Computed values

Q: What does PBEsol give for Rh4NiZnIn2 (P4/mmm)?
A: The incompressibility is 194 GPa.

Q: What does r2SCAN+rVV10+SOC give for a (110)-oriented surface of IrPtGe4 (I41/amd) (4.2 Å film)?
A: The work function φ is 4.68 eV.